Relaxed structures from a DFT study of these cases, among others:
- a bilayer of HfSSe (Se-Hf-S from the bottom) on SnS2 in AbC AbC stacking; sites lettered from the bottom, anions in capitals, strained to a common lattice
- a bilayer of HfSSe (Se-Hf-S from the bottom) on SnS2 in AbC BcA stacking; sites lettered from the bottom, anions in capitals, strained to a common lattice
- a bilayer of HfSSe (Se-Hf-S from the bottom) on SnS2 midway between AbC AbC and AbC BcA stacking; sites lettered from the bottom, anions in capitals, strained to a common lattice
- a bilayer of HfSSe (Se-Hf-S from the bottom) on SnS2 in AbC CaB stacking; sites lettered from the bottom, anions in capitals, strained to a common lattice
- a bilayer of HfSSe (Se-Hf-S from the bottom) on SnS2 sliding from AbC AbC to AbC BcA stacking; sites lettered from the bottom, anions in capitals, strained to a common lattice
- a bilayer of HfSSe (Se-Hf-S from the bottom) on SnS2 with its upper layer shifted 1/6 of the cell's long diagonal from AbC CaB stacking; sites lettered from the bottom, anions in capitals, strained to a common lattice
- a bilayer of HfSSe (Se-Hf-S from the bottom) on SnS2 with its upper layer shifted 5/12 of the cell's long diagonal from AbC CaB stacking; sites lettered from the bottom, anions in capitals, strained to a common lattice
- a bilayer of HfSSe (Se-Hf-S from the bottom) on SnS2 with its upper layer shifted 7/12 of the cell's long diagonal from AbC CaB stacking; sites lettered from the bottom, anions in capitals, strained to a common lattice

They can include metastable forms, forms that only their symmetry keeps from distorting, and reference structures, such as a clean host or a free molecule. Many lattices were held, and may come from another functional.

A free-standing sheet (1 Hf, 3 S, 1 Se and 1 Sn atoms), relaxed in r2SCAN+rVV10:
6
Lattice="3.1791 -1.8354 0 3.1791 1.8354 0 0 0 24" pbc="T T F"
S 0 0 7.159
Sn 2.119 0 8.622
S 4.239 0 10.085
Se 4.239 0 13.832
Hf 0 0 15.446
S 2.119 0 16.84

A free-standing sheet (1 Hf, 3 S, 1 Se and 1 Sn atoms), relaxed in r2SCAN+rVV10 with the layers' lateral shift held:
6
Lattice="3.1791 -1.8354 0 3.1791 1.8354 0 0 0 24" pbc="T T F"
S 0.006 0 7.295
Sn 2.122 0 8.757
S 4.23 0 10.221
Se 5.302 0 13.697
Hf 1.057 0 15.31
S 3.178 0 16.705

A free-standing sheet (1 Hf, 3 S, 1 Se and 1 Sn atoms), relaxed in r2SCAN+rVV10:
6
Lattice="3.1791 -1.8354 0 3.1791 1.8354 0 0 0 24" pbc="T T F"
S 0 0 7.493
Sn 2.119 0 8.955
S 4.239 0 10.419
Se 0 0 13.498
Hf 2.119 0 15.112
S 4.239 0 16.507

A free-standing sheet (1 Hf, 3 S, 1 Se and 1 Sn atoms), relaxed in r2SCAN+rVV10 with the layers' lateral shift held:
6
Lattice="3.1791 -1.8354 0 3.1791 1.8354 0 0 0 24" pbc="T T F"
S 6.354 0 7.454
Sn 2.117 0 8.917
S 4.245 0 10.38
Se 0.528 0 13.537
Hf 2.651 0 15.151
S 4.769 0 16.545

A free-standing sheet (1 Hf, 3 S, 1 Se and 1 Sn atoms), relaxed in r2SCAN+rVV10 with the layers' lateral shift held:
6
Lattice="3.1791 -1.8354 0 3.1791 1.8354 0 0 0 24" pbc="T T F"
S 6.355 0 7.418
Sn 2.118 0 8.88
S 4.243 0 10.343
Se 1.059 0 13.574
Hf 3.18 0 15.188
S 5.298 0 16.582

A free-standing sheet (1 Hf, 3 S, 1 Se and 1 Sn atoms), relaxed in r2SCAN+rVV10 with the layers' lateral shift held:
6
Lattice="3.1791 -1.8354 0 3.1791 1.8354 0 0 0 24" pbc="T T F"
S 0 0 7.426
Sn 2.119 0 8.888
S 4.239 0 10.352
Se 1.59 0 13.565
Hf 3.709 0 15.179
S 5.828 0 16.573

A free-standing sheet (1 Hf, 3 S, 1 Se and 1 Sn atoms), relaxed in r2SCAN+rVV10:
6
Lattice="3.1791 -1.8354 0 3.1791 1.8354 0 0 0 24" pbc="T T F"
S 0 0 7.449
Sn 2.119 0 8.911
S 4.239 0 10.375
Se 2.119 0 13.542
Hf 4.239 0 15.157
S 0 0 16.551

A free-standing sheet (1 Hf, 3 S, 1 Se and 1 Sn atoms), relaxed in r2SCAN+rVV10 with the layers' lateral shift held:
6
Lattice="3.1791 -1.8354 0 3.1791 1.8354 0 0 0 24" pbc="T T F"
S 6.354 0 7.287
Sn 2.117 0 8.749
S 4.245 0 10.212
Se 3.176 0 13.705
Hf 5.3 0 15.319
S 1.061 0 16.713

A free-standing sheet (1 Hf, 3 S, 1 Se and 1 Sn atoms), relaxed in rev-vdW-DF2:
6
Lattice="3.183 -1.8377 0 3.183 1.8377 0 0 0 24" pbc="T T F"
S 0 0 7.168
Sn 2.122 0 8.656
S 4.244 0 10.146
Se 4.244 0 13.798
Hf 0 0 15.43
S 2.122 0 16.83

A free-standing sheet (1 Hf, 3 S, 1 Se and 1 Sn atoms), relaxed in rev-vdW-DF2 with the layers' lateral shift held:
6
Lattice="3.183 -1.8377 0 3.183 1.8377 0 0 0 24" pbc="T T F"
S 0.008 0 7.308
Sn 2.126 0 8.795
S 4.232 0 10.285
Se 5.309 0 13.658
Hf 1.058 0 15.291
S 3.182 0 16.691

A free-standing sheet (1 Hf, 3 S, 1 Se and 1 Sn atoms), relaxed in rev-vdW-DF2:
6
Lattice="3.183 -1.8377 0 3.183 1.8377 0 0 0 24" pbc="T T F"
S 0 0 7.516
Sn 2.122 0 9.004
S 4.244 0 10.493
Se 0 0 13.449
Hf 2.122 0 15.083
S 4.244 0 16.483

A free-standing sheet (1 Hf, 3 S, 1 Se and 1 Sn atoms), relaxed in rev-vdW-DF2 with the layers' lateral shift held:
6
Lattice="3.183 -1.8377 0 3.183 1.8377 0 0 0 24" pbc="T T F"
S 6.36 0 7.476
Sn 2.119 0 8.963
S 4.253 0 10.453
Se 0.528 0 13.49
Hf 2.655 0 15.123
S 4.775 0 16.523

A free-standing sheet (1 Hf, 3 S, 1 Se and 1 Sn atoms), relaxed in rev-vdW-DF2 with the layers' lateral shift held:
6
Lattice="3.183 -1.8377 0 3.183 1.8377 0 0 0 24" pbc="T T F"
S 6.362 0 7.429
Sn 2.12 0 8.916
S 4.25 0 10.406
Se 1.06 0 13.537
Hf 3.184 0 15.17
S 5.305 0 16.57

A free-standing sheet (1 Hf, 3 S, 1 Se and 1 Sn atoms), relaxed in rev-vdW-DF2 with the layers' lateral shift held:
6
Lattice="3.183 -1.8377 0 3.183 1.8377 0 0 0 24" pbc="T T F"
S -0.001 0 7.436
Sn 2.122 0 8.922
S 4.245 0 10.413
Se 1.592 0 13.53
Hf 3.714 0 15.164
S 5.835 0 16.563

A free-standing sheet (1 Hf, 3 S, 1 Se and 1 Sn atoms), relaxed in rev-vdW-DF2:
6
Lattice="3.183 -1.8377 0 3.183 1.8377 0 0 0 24" pbc="T T F"
S 0 0 7.458
Sn 2.122 0 8.944
S 4.244 0 10.435
Se 2.122 0 13.508
Hf 4.244 0 15.142
S 0 0 16.541

A free-standing sheet (1 Hf, 3 S, 1 Se and 1 Sn atoms), relaxed in rev-vdW-DF2 with the layers' lateral shift held:
6
Lattice="3.183 -1.8377 0 3.183 1.8377 0 0 0 24" pbc="T T F"
S 6.361 0 7.297
Sn 2.119 0 8.784
S 4.252 0 10.274
Se 3.18 0 13.669
Hf 5.307 0 15.302
S 1.062 0 16.701

A free-standing sheet (1 Hf, 3 S, 1 Se and 1 Sn atoms), relaxed in optB86b-vdW:
6
Lattice="3.1778 -1.8347 0 3.1778 1.8347 0 0 0 24" pbc="T T F"
S 0 0 7.166
Sn 2.119 0 8.654
S 4.237 0 10.144
Se 4.237 0 13.796
Hf 0 0 15.43
S 2.119 0 16.833

A free-standing sheet (1 Hf, 3 S, 1 Se and 1 Sn atoms), relaxed in optB86b-vdW with the layers' lateral shift held:
6
Lattice="3.1778 -1.8347 0 3.1778 1.8347 0 0 0 24" pbc="T T F"
S 0.008 0 7.302
Sn 2.122 0 8.79
S 4.226 0 10.28
Se 5.301 0 13.659
Hf 1.056 0 15.294
S 3.177 0 16.697

A free-standing sheet (1 Hf, 3 S, 1 Se and 1 Sn atoms), relaxed in optB86b-vdW:
6
Lattice="3.1778 -1.8347 0 3.1778 1.8347 0 0 0 24" pbc="T T F"
S 0 0 7.506
Sn 2.119 0 8.993
S 4.237 0 10.484
Se 0 0 13.455
Hf 2.119 0 15.09
S 4.237 0 16.494

A free-standing sheet (1 Hf, 3 S, 1 Se and 1 Sn atoms), relaxed in optB86b-vdW with the layers' lateral shift held:
6
Lattice="3.1778 -1.8347 0 3.1778 1.8347 0 0 0 24" pbc="T T F"
S 6.35 0 7.468
Sn 2.116 0 8.955
S 4.246 0 10.446
Se 0.527 0 13.493
Hf 2.651 0 15.129
S 4.767 0 16.532

A free-standing sheet (1 Hf, 3 S, 1 Se and 1 Sn atoms), relaxed in optB86b-vdW with the layers' lateral shift held:
6
Lattice="3.1778 -1.8347 0 3.1778 1.8347 0 0 0 24" pbc="T T F"
S 6.352 0 7.423
Sn 2.117 0 8.91
S 4.243 0 10.401
Se 1.058 0 13.538
Hf 3.179 0 15.174
S 5.296 0 16.576

A free-standing sheet (1 Hf, 3 S, 1 Se and 1 Sn atoms), relaxed in optB86b-vdW with the layers' lateral shift held:
6
Lattice="3.1778 -1.8347 0 3.1778 1.8347 0 0 0 24" pbc="T T F"
S 0 0 7.429
Sn 2.118 0 8.916
S 4.238 0 10.406
Se 1.59 0 13.533
Hf 3.707 0 15.168
S 5.825 0 16.571

A free-standing sheet (1 Hf, 3 S, 1 Se and 1 Sn atoms), relaxed in optB86b-vdW:
6
Lattice="3.1778 -1.8347 0 3.1778 1.8347 0 0 0 24" pbc="T T F"
S 0 0 7.452
Sn 2.119 0 8.938
S 4.237 0 10.429
Se 2.119 0 13.509
Hf 4.237 0 15.146
S 0 0 16.548

A free-standing sheet (1 Hf, 3 S, 1 Se and 1 Sn atoms), relaxed in optB86b-vdW with the layers' lateral shift held:
6
Lattice="3.1778 -1.8347 0 3.1778 1.8347 0 0 0 24" pbc="T T F"
S 6.351 0 7.292
Sn 2.116 0 8.779
S 4.245 0 10.269
Se 3.174 0 13.67
Hf 5.298 0 15.305
S 1.061 0 16.708

A free-standing sheet (1 Hf, 3 S, 1 Se and 1 Sn atoms), relaxed in LDA:
6
Lattice="3.134 -1.8094 0 3.134 1.8094 0 0 0 24" pbc="T T F"
S 0 0 7.237
Sn 2.089 0 8.708
S 4.179 0 10.182
Se 4.179 0 13.756
Hf 0 0 15.374
S 2.089 0 16.762

A free-standing sheet (1 Hf, 3 S, 1 Se and 1 Sn atoms), relaxed in LDA with the layers' lateral shift held:
6
Lattice="3.134 -1.8094 0 3.134 1.8094 0 0 0 24" pbc="T T F"
S 0.007 0 7.387
Sn 2.093 0 8.859
S 4.168 0 10.334
Se 5.226 0 13.604
Hf 1.042 0 15.223
S 3.134 0 16.611

A free-standing sheet (1 Hf, 3 S, 1 Se and 1 Sn atoms), relaxed in LDA:
6
Lattice="3.134 -1.8094 0 3.134 1.8094 0 0 0 24" pbc="T T F"
S 0 0 7.625
Sn 2.089 0 9.096
S 4.179 0 10.573
Se 0 0 13.364
Hf 2.089 0 14.985
S 4.179 0 16.374

A free-standing sheet (1 Hf, 3 S, 1 Se and 1 Sn atoms), relaxed in LDA with the layers' lateral shift held:
6
Lattice="3.134 -1.8094 0 3.134 1.8094 0 0 0 24" pbc="T T F"
S 6.261 0 7.582
Sn 2.086 0 9.053
S 4.189 0 10.53
Se 0.519 0 13.408
Hf 2.615 0 15.029
S 4.701 0 16.417

A free-standing sheet (1 Hf, 3 S, 1 Se and 1 Sn atoms), relaxed in LDA with the layers' lateral shift held:
6
Lattice="3.134 -1.8094 0 3.134 1.8094 0 0 0 24" pbc="T T F"
S 6.263 0 7.529
Sn 2.087 0 8.999
S 4.186 0 10.476
Se 1.043 0 13.462
Hf 3.136 0 15.082
S 5.223 0 16.47

A free-standing sheet (1 Hf, 3 S, 1 Se and 1 Sn atoms), relaxed in LDA with the layers' lateral shift held:
6
Lattice="3.134 -1.8094 0 3.134 1.8094 0 0 0 24" pbc="T T F"
S 6.267 0 7.53
Sn 2.089 0 9
S 4.18 0 10.477
Se 1.567 0 13.461
Hf 3.657 0 15.082
S 5.745 0 16.469

A free-standing sheet (1 Hf, 3 S, 1 Se and 1 Sn atoms), relaxed in LDA:
6
Lattice="3.134 -1.8094 0 3.134 1.8094 0 0 0 24" pbc="T T F"
S 0 0 7.552
Sn 2.089 0 9.022
S 4.179 0 10.499
Se 2.089 0 13.438
Hf 4.179 0 15.06
S 0 0 16.446

A free-standing sheet (1 Hf, 3 S, 1 Se and 1 Sn atoms), relaxed in LDA with the layers' lateral shift held:
6
Lattice="3.134 -1.8094 0 3.134 1.8094 0 0 0 24" pbc="T T F"
S 6.265 0 7.372
Sn 2.088 0 8.843
S 4.184 0 10.318
Se 3.132 0 13.62
Hf 5.224 0 15.239
S 1.046 0 16.627

A free-standing sheet (1 Hf, 3 S, 1 Se and 1 Sn atoms), relaxed in r2SCAN+rVV10 with the layers' lateral shift held:
6
Lattice="3.1791 -1.8354 0 3.1791 1.8354 0 0 0 24" pbc="T T F"
S 3.177 1.83 7.364
Sn 2.118 -0.003 8.826
S 4.242 0.008 10.29
Se 1.059 0.455 13.628
Hf 3.18 0.461 15.241
S 5.298 0.461 16.636
